Computed values

* Fe<sub>9</sub>Pd<sub>9</sub>Pt<sub>8</sub> (space group P4/m, No. 83): DFT (r2SCAN) largest atomic moment 3.40 μB, magnetisation 1.10 T, size of the spin polarisation at Fermi level 45 %, lead of parallel spins over the best other order 44 meV per magnetic atom
* Ti3MnRu2O (space group Fd-3m), double counting: fixed, bands: pbesol, kelvin: 600: PBEsol+DMFT at 600 K with a fixed double counting, paramagnetic paramagnet's gap by DMFT 0.0 eV, lasting local moment by DMFT 2.51 μB, instantaneous local moment by DMFT 2.97 μB
* Li<sub>2</sub>TaO<sub>3</sub>(OH) (space group I-4, No. 82), (100) face: DFT (r2SCAN) surface energy 0.59 J/m²
* Fr<sub>4</sub>RaSr<sub>2</sub>CaBi<sub>4</sub> (space group Pmn2<sub>1</sub>, No. 31), (110) face: r2SCAN+rVV10 surface energy 0.44 J/m²